Calculated properties

| compound | system | theory | remark | shortest Si–Ru bond length to the surface [Å] | max. Si-Ru bond length (adsorbate-substrate) [Å] | Δz above the uppermost heavy atom of the adsorbate-free surface [Å] |
|---|---|---|---|---|---|---|
| pristine ruthenium (0001) substrate | Si atom (bonded to 3 Ru of the surface) of intact adsorbed SiH3, adsorbed at a surface density of 0.99 × 10¹⁴ per cm² | r2SCAN+rVV10 | at best metastable, as a reacted form is lower | 2.41 | 2.42 | 1.8 |